First-principles data

half-Heusler SnPtTi; HSE06; theoretical minimum direct energy gap 2.21 eV; theoretical band gap with SOC 1.27 eV
BaSrZr2O6 [P4/mmm], start: r²SCAN; GW (G0W0@r2SCAN); theoretical bandgap 5.3 eV
SrLiSbS3 [P21/c, #14]; Boltzmann equation in r2SCAN; r2SCAN BTE coherent share of κ_lat at 300 K 14.13 %; lattice thermal conductivity anisotropy ratio κ_max/κ_min at 300 K (BTE, r2SCAN) 1.29; lattice contribution to the thermal conductivity along the least conducting axis at 300 K, calculated by solving the BTE with the r²SCAN functional 1.23 W m-1 K-1; average relative linewidth ⟨Γ/ω⟩ at 300 K from the r2SCAN phonon Boltzmann equation 3.65 %; isotropic average of the lattice thermal conductivity at 300 K at the r2SCAN level 1.37 W m-1 K-1
VLiF5 [C2/c, #15]; r²SCAN; mean atomic volume 12 A^3/atom